| Compound | System | Theory | Remark | Result |
|---|---|---|---|---|
| baddeleyite-type hafnium oxide | iron-for-hafnium substitution, charge 0, spin 2, about C1 symmetry, nucleus: O with 1 Fe at 2.03 Å and 3 Hf at 2.18 to 2.30 Å, 2.03 Å from the atom with the most spin | DD-PBE0 on HSE06 geometries | the ground state is unsure | ¹⁷O isotropic hyperfine coupling constant -3.50 MHz; uniaxial hyperfine constant b of the oxygen-17 nucleus (A∥ = a + 2b) 1.79 MHz; quadrupolar coupling constant χ of oxygen-17 -4.13 MHz; integrated spin magnetization in the atom's Voronoi volume -0.023 electrons |
| α-alumina | zirconium-for-aluminum substitution, charge -1, spin 1, about C3 symmetry, nucleus: O with 3 Al at 1.81 to 1.97 Å and 1 Zr at 2.23 Å, 2.23 Å from the atom with the most spin, mean of 3 alike | r2SCAN on HSE06 geometries | - | quadrupolar coupling constant χ of oxygen-17 2.76 MHz; integrated spin magnetization in the atom's Voronoi volume 0.049 electrons |
| SiCl4 adsorbed on hydroxylated bixbyite In2O3(111), with 3.4 bridging OH per nm² | coverage 0.56 per nm², intact | r2SCAN+rVV10 | partly dissociated, with a bond stretched by over 18%; at best metastable, as a reacted form is lower in r2SCAN+rVV10; a bond of the surface opens | Bader charge on the adsorbate (net, positive for electron loss) 0.09 e; adsorption-induced vacuum level shift 0.97 eV |
| the reaction H2* → 2 H* on Ir(111) precovered with 1.2 (EtCp) per nm² | 1.61 nm² cell | optB88-vdW//rev-vdW-DF2 | the same calculation in rev-vdW-DF2 missed its lab check on clean surfaces' barriers; the saddle is mainly another motion than the bond's breaking; the clean surface's cell may differ in width; the clean surface's value is doubtful | ΔETS relative to the clean surface (gas-phase reference for both) 0.04 eV |
| H abstraction from adsorbed cyclopentadiene by the Ru(10-11) surface to form Cp(ads) and H(ads) | - | harmonic transition-state theory on rev-vdW-DF2 | this method missed its lab check on barriers | log10(kf/s⁻¹) at 200 °C 11.2; log10(kf/s⁻¹) at 300 °C 11.6; log10(kf/s⁻¹) at 400 °C 11.9; log10 kb (s⁻¹ per site, unit coverages) at 300 °C 4.6; log10 of the reactive sticking probability at 300 °C 0.0 |
| α-quartz SiO2(0001) with 9.7 geminal silanols per nm² | surface O atom (bonded to H and Si, and to Al of the adsorbate; donating an H bond to O; 0.1 Å below the adsorbate-free surface's top heavy atom) beside intact adsorbed AlMe2Cl, coverage 0.70 per nm² | PBEsol ΔSCF on r2SCAN+rVV10 geometries | its lab check passed, but had no case like this | binding energy Eb of the oxygen 1s level with respect to the vacuum level of the surface without adsorbates (calibrated to one measured line) 538.87 eV; ΔEB(O 1s) relative to the substrate line 0.89 eV |
| CH3CHNCH3 adspecies on the Al termination of RuAl(100) | - | detailed balance with unit sticking on r2SCAN+rVV10//rev-vdW-DF2 | the same calculation in rev-vdW-DF2 missed its lab check on binding energies | log10 k_des (s⁻¹) at 200 °C 4.4; log10 k_des (s⁻¹) at 300 °C 6.8; log10 k_des (s⁻¹) at 400 °C 8.4 |
| interstitial H in amorphous In-Ga-Zn-O with an In:Ga:Zn atomic ratio of 4:2:3 | 168-atom cell, configuration 1 | DD-PBE0 + transition-state theory with r2SCAN prefactors | a learned potential made the glass; the activation energy is too high, to judge by measurements; the highest saddle's energy is only estimated | log10(D [cm²/s]) (q = +1, T = 100 °C) -21.5; log10(D [cm²/s]) (q = +1, T = 200 °C) -17.0; log10(D [cm²/s]) (q = +1, T = 300 °C) -14.0; log10(D [cm²/s]) (q = +1, T = 400 °C) -12.0 |
| an isolated pair of neutral S and Kr atoms | lowest electronic state found, head-on collision, by centre-of-mass energy | scalar-relativistic LDA | not checked against measurements | minimum interatomic separation R_min in a collision at 1 eV 1.954 angstrom; minimum interatomic separation R_min in a collision at 3 eV 1.773 angstrom; minimum interatomic separation R_min in a collision at 10 eV 1.543 angstrom; minimum interatomic separation R_min in a collision at 30 eV 1.309 angstrom; minimum interatomic separation R_min in a collision at 100 eV 1.032 angstrom; minimum interatomic separation R_min in a collision at 300 eV 0.761 angstrom |
| non-crystalline In–Ga–Zn oxide with [In]:[Ga]:[Zn] = 1:3:6 | Zn atom (neighbours O at 1.94, 2.00, 2.01 and 2.11 Å; nearest metal Zn at 2.87 Å), non-defective cell, melt-quench realization 4 | DFT (r2SCAN) | not checked against measurements; a learned potential made the glass | initial-state ΔBE(Zn 1s) vs. the Zn mean in the defect-free film 0.47 eV |
| gas-phase dissociative electron attachment e⁻ + RuMeCl2 → RuMeCl + Cl⁻ | - | ωB97M-V//ωB97X-D3(BJ) | not checked against measurements; a ground state's spin is unsure | thermodynamic threshold energy at 0 K 0.01 eV |
| gas-phase dissociative ionization e⁻ + GaCl3(SMe2) → GaCl2(SMe2)⁺ + Cl + 2 e⁻ | - | r2SCAN-D4//ωB97X-D3(BJ) | not checked against measurements | thermodynamic threshold energy at 0 K 10.88 eV |